According to r²SCAN, CoZrNb2O8 (space group P2) has a magnetization M of 0.2 μB per atom.

At the WC level, tetragonal CuGd<sub>2</sub>O<sub>4</sub> (space group I4/mmm) shows a magnetization M of 2.0 μB per atom.

According to PBEsol, FeCoGa2 (space group P4/mmm) has a magnetization M of 0.1 μB per atom.

At the SCAN level, monoclinic NiCo<sub>2</sub>Fe (space group C2/m) shows a magnetization M of 1.8 μB per atom.

According to PBE, MnNbCl6 (space group P-31m) (on the lattice of MnNbBr6) has a magnetization M of 0.5 μB per atom.

At the rVV10 level, monoclinic NiI<sub>2</sub> (space group C2/m) (-2.4% uniaxial deformation along [100]) shows a magnetization M of 0.0 μB per atom.

At the r²SCAN level, hexagonal ordered MnS<sub>0.5</sub>Se<sub>0.5</sub> (space group P-6m2) (5 GPa) shows a magnetization M of 0.0 μB per atom.

According to PBEsol, Fe3CoPd3 (space group Imm2) (on the lattice of Fe3CoNi3) has a magnetization M of 1.3 μB per atom.

According to PBEsol, monoclinic VInSe<sub>4</sub> (space group P2<sub>1</sub>/c) (+1% uniaxial deformation along [010]) has a magnetization M of 0.2 μB per atom.

According to PBEsol, tetragonal NbVO<sub>4</sub> (space group I-4m2) has a magnetization M of 0.3 μB per atom.

At the r2SCAN+rVV10 level, trigonal Mn<sub>2</sub>CaPAs (space group P3m1) (8 GPa) shows a magnetization M of 0.0 μB per atom.

At the PBEsol level, orthorhombic FeGeSi (space group Cmmm) (-2% (001) biaxial strain) shows a magnetization M of 0.3 μB per atom.

According to revPBE, alpha-MnS ((001) in-plane biaxial strain of +2.4%, no out-of-plane cell relaxation) (remark: not the ground state) has a magnetization M of 2.4 μB per atom.

According to BLYP, orthorhombic VHfO<sub>4</sub> (space group Cmmm) has a magnetization M of 0.2 μB per atom.

At the PBE+U level, monoclinic V<sub>5</sub>Fe<sub>2</sub>Li<sub>5</sub>O<sub>12</sub> (space group C2) shows a magnetization M of 0.1 μB per atom.

According to r²SCAN, Ag2MnNiO4 (space group C2/c) has a magnetization M of 0.3 μB per atom.